Calculations on a surface N atom (bonded to 4 Ga; 0.8 Å below the surface's top heavy atom; N-Ga 1.88 to 1.99 Å; one of 9 alike) of GaN(0001), with H on three in four of the top Ga atoms with r²SCAN ΔSCF on r²SCAN+rVV10 geometries (remark: its lab check passed, but had no case like this; the slab has an unscreened polarization field) yield a core-level N 1s binding energy (from the vacuum level, calibrated to one measured line) of 402.82 eV and a final-state (screening) part of the N 1s shift (relative to the substrate's own line) of 0.04 eV.